First-principles data

At the transition-state theory on r2SCAN+rVV10 level, Pd adatom at a close-packed Cu(100) step (remark: this method missed its lab check on barriers) shows a rate per path of descending the step by a hop (25 °C) of 7.6e-09 s⁻¹, a rate per path of descending the step by a hop (100 °C) of 0.00011 s⁻¹, a rate per path of descending the step by a hop (250 °C) of 5.7 s⁻¹ and a rate per path of descending the step by a hop (400 °C) of 2400 s⁻¹.
According to transition-state theory on RPBE, an isolated Pd adatom at the A step of stepped Co(0001) (square microfacet) (remark: the same calculation in r2SCAN+rVV10 missed its lab check on barriers) has a rate per path of descending the step by a hop (25 °C) of 660 s⁻¹, a rate per path of descending the step by a hop (100 °C) of 52000 s⁻¹, a rate per path of descending the step by a hop (250 °C) of 7.7e+06 s⁻¹ and a rate per path of descending the step by a hop (400 °C) of 1.2e+08 s⁻¹.
At the transition-state theory on RPBE with PBEsol's prefactor level, a single Mn adatom at a B step (with a triangular microfacet) of Hf(0001) (remark: the same calculation in r2SCAN+rVV10 missed its lab check on barriers; functionals disagree on its spin) shows a rate per path of descending the step by a hop (25 °C) of 0.0033 s⁻¹, a rate per path of descending the step by a hop (100 °C) of 3.2 s⁻¹, a rate per path of descending the step by a hop (250 °C) of 7800 s⁻¹ and a rate per path of descending the step by a hop (400 °C) of 590000 s⁻¹.
At the transition-state theory on PBEsol with r2SCAN+rVV10's prefactor level, a single Mn adatom at an A step (with a square microfacet) of Al(111) (remark: the same calculation in r2SCAN+rVV10 missed its lab check on barriers; the adatom is metastable, as it's lower once it enters or rearranges the surface) shows a rate per path of descending the step by a hop (25 °C) of 9700 s⁻¹, a rate per path of descending the step by a hop (100 °C) of 480000 s⁻¹, a rate per path of descending the step by a hop (250 °C) of 4.1e+07 s⁻¹ and a rate per path of descending the step by a hop (400 °C) of 4.8e+08 s⁻¹.